DFT results

Q: What does r²SCAN give for monoclinic Ho2Si2O7 (space group P21/c) (remark: 4f moments left out)?
A: The magnetic moment per atom is 0.0 μ_B/atom.

Task: estimate the HSE result for rhombohedral CeThO4 (space group R-3m).
Answer: magnetic moment per atom 0.0 μ_B/atom